GaPd2Ba(10-10) slab (space group P63/mmc), 3.8 Å film
functional: mBEEF
remark: doubtful: it includes the strain energy of another functional's geometry
specific surface energy: 1.03 J/m^2

Al2GaP2Sb(1 0 0) slab (space group I-4m2), 4.0 Å film
functional: r2SCAN meta-GGA
specific surface energy: 0.62 J/m^2

NbAu2 (space group I4/mmm), (001) surface, 18.1 Å film
functional: rVV10+SOC
specific surface energy: 1.33 J/m^2

Y4SeS2(11-20) slab (space group R-3m), 5.8 Å film
functional: r2SCAN meta-GGA
specific surface energy: 1.09 J/m^2

La4SrTe5(1 0 0) slab (space group I4/mmm), 6.8 Å film
functional: HSE06 hybrid DFT
remark: doubtful: it includes the strain energy of another functional's geometry
specific surface energy: 0.68 J/m^2

Sn2AlTi5(1 0 0) slab (space group I4/mcm), 10.5 Å film
functional: HSE06 hybrid DFT
remark: doubtful: it includes the strain energy of another functional's geometry
specific surface energy: 1.88 J/m^2

WC-type ruthenium monoboride(11-20) slab, 8.5 Å film
functional: HSE06 hybrid DFT
remark: doubtful: it includes the strain energy of another functional's geometry
specific surface energy: 3.14 J/m^2

In2ZnPd3(1 1 0) slab (space group P4/mmm), 11.2 Å film
functional: WC
remark: doubtful: it includes the strain energy of another functional's geometry
specific surface energy: 1.16 J/m^2